Calculated properties

PET-MAD-S 1.6 (machine-learned potential) gives BaSr2Cd6N6 in P-31m an E$_{f}$ of -0.13 eV atom⁻¹.
HSE06 hybrid DFT gives Pb$_{3}$Se$_{2}$Te in P2/m an E$_{f}$ of -0.55 eV atom⁻¹.
r²SCAN+rVV10 gives MoW3Os2Te8 in P1 (remark: doubtful: it includes the strain energy of another functional's geometry) an E$_{f}$ of -0.17 eV atom⁻¹.
DFT-LDA gives Pb$_{3}$ZnLa$_{5}$ in P6$_{3}$/mcm (remark: doubtful: it includes the strain energy of another functional's geometry) an E$_{f}$ of -0.50 eV atom⁻¹.